At the r²SCAN+rVV10 level, O vacancy close to the Si(001)/SiO2 interface (5.9 Å into the amorphous SiO2 from interface 1, total charge 0, reaction: Si-Si + a free H atom → Si• + H-Si, or a bridge of H) (remark: one path at one site in one model; the climb out of an intermediate well exceeds this barrier; more than one step, with one saddle converged; not checked against measurements) shows a forward barrier of 0.17 eV.
At the HSE06 level, a threefold-coordinated Ge atom with one dangling bond and three Ge neighbours, near the interface between GeO2 and Ge(001) (0.9 Å into the Ge from interface 1, total charge +1, reaction: Ge-H → bare Ge + H in a nearby bond) (remark: one path at one site in one model; a carrier stays in the bands, so the reacting atoms have another charge; not checked against measurements) shows a forward barrier of 2.03 eV, a reverse barrier of 0.71 eV and a reaction energy (final less initial state) of 1.31 eV.